loss of H⁺ from [Ca(C2HO4)(H2O)6]⁺ to give [Ca(C2O4)(H2O)6] in water, ligand, in any protonation state: oxalate by r2SCAN-D4/SMD//B3LYP-D4 with 12 explicit outer waters (remark: the same calculation in ωB97M-V/SMD missed its lab check; the method's mean absolute error on like measurements is 2.6 log units) => pKa value at 25 °C 1.7
a-In-Zn-O (cation ratio In:Zn = 1:1), O atom (bonded to 2 In and 2 Zn at 1.90 to 2.31 Å), defect-free, quenched sample 5 by r2SCAN with semicore states (remark: such values missed their lab check; a learned potential made the glass) => ¹⁷O quadrupole coupling constant (C_Q) 1.57 MHz